Within HSE06, an N dangling bond (backed by three Ga) with S in place of the N near the interface of SiO2 on the polar faces of Al0.25Ga0.75N (1.1 Å into the Al0.25Ga0.75N from interface 2, the N face, (000-1), of Al0.25Ga0.75N against SiO2) (remark: one site in one model; shallow levels aren't counted; the defect moves or rebonds away from this site) is found to have an energetically favoured charge state with E_F at the top of the Al₀.₂₅Ga₀.₇₅N valence band of 2 e and a q(E_F = E_CBM), Al₀.₂₅Ga₀.₇₅N of 0.00 e.
a two-Si-backed N dangling-bond trap near Si₃N₄ on polar-face Al₀.₂₅Ga₀.₇₅N (2.8 Å into the a-Si₃N₄ layer from interface 1 with the (0001) metal face of Al₀.₂₅Ga₀.₇₅N) was studied in HISS (remark: one site in one model; shallow levels aren't counted), where its energetically favoured charge state with E_F at the top of the Al₀.₂₅Ga₀.₇₅N valence band equals 1 e and its q(E_F = E_CBM), Al₀.₂₅Ga₀.₇₅N equals -1 e.
Within TASK, interstitial oxygen close to the interface between Al₂O₃ and Al₀.₂₅Ga₀.₇₅N(0001) (0.9 Å into the amorphous Al2O3 from interface 1, the Ga face, (0001), of Al0.25Ga0.75N against Al2O3, bonded to 3 Al at charge +1, bonded to 3 Al at charge -2) (remark: one site in one model; shallow levels aren't counted; the defect moves or rebonds away from this site) is found to have an energetically favoured charge state with E_F at the top of the Al₀.₂₅Ga₀.₇₅N valence band of 0.00 e and a q(E_F = E_CBM), Al₀.₂₅Ga₀.₇₅N of -2 e.